Computed values

At the HSE06 level, AgCu₃Ge₂Se₈Zn₂ (C2) (remark: doubtful: it includes the strain energy of another functional's geometry) shows an alloy formation enthalpy from the I-42m parent compounds Ag₂ZnGeSe₄ and Cu₂ZnGeSe₄ of 7.652 meV atom⁻¹.